Q: What does RPBE ΔSCF on r2SCAN+rVV10 geometries give for a C atom (in C9H15Pt; bonded to 2 H and C, and to Ru of the surface) of the adsorbed product of the step Pt(MeCp)Me3 → C9H15Pt* + H* (Pt(MeCp)Me3 dissociates at a C-H bond of the ring's methyl) on bare Ru(0001) surface (coverage 0.99 per nm²) (remark: not checked against measurements; the product may have lower forms)?
A: The core-level C 1s binding-energy shift (relative to C bonded to 3 H and C in gaseous Pt(MeCp)Me3, after adding the adsorbate-free surface's work function) is -2.13 eV.

Task: estimate the r2SCAN ΔSCF on r2SCAN+rVV10 geometries result for a C atom (in C6H15O3Si; bonded to 3 H and C; one of 3 alike) of reacted Si(OEt)4 (split into C6H15O3Si (on O) and C2H5O (on Si)) on dried non-crystalline SiO2 with strained, surface-exposed Si and free OH at an areal density of 1.4 nm⁻² (coverage 0.69 per nm²) (remark: not checked against measurements; one small patch, and a learned potential made the glass; the surface is metastable, as it has a lower form; other products may be lower).
Answer: core-level C 1s binding-energy shift (relative to C bonded to 3 H and C in gaseous Si(OEt)4) 0.23 eV, initial-state part of the C 1s shift (relative to C bonded to 3 H and C in gaseous Si(OEt)4) 0.81 eV and final-state (screening) part of the C 1s shift (relative to C bonded to 3 H and C in gaseous Si(OEt)4) -0.58 eV

Q: What does PBEsol ΔSCF on r2SCAN+rVV10 geometries give for a C atom (in C6H8Ru; bonded to 2 H and 2 C; one of 2 alike) of reacted (benzene)(1,3-cyclohexadiene)ruthenium (split into C6H8Ru (on Mo and O) and C6H6 (with no bond to the surface)) on Mo(110) with one threefold-site O atom per two top-layer Mo atoms (2×1 periodicity) (coverage 0.89 per nm²) (remark: not checked against measurements; other products may be lower)?
A: The core-level C 1s binding-energy shift (relative to C bonded to 2 H and 2 C in gaseous Ru(C6H6)(chd), after adding the adsorbate-free surface's work function) is 0.12 eV.

Task: estimate the PBEsol ΔSCF on r2SCAN+rVV10 geometries result for a C atom (bonded to 3 H and C) of intact adsorbed EtCOOH on clean α-Al2O3(0001) surface (coverage 0.73 per nm²) (remark: not checked against measurements; at best metastable, as a reacted form is lower).
Answer: core-level C 1s binding-energy shift (relative to C bonded to 3 H and C in gaseous EtCOOH) -0.17 eV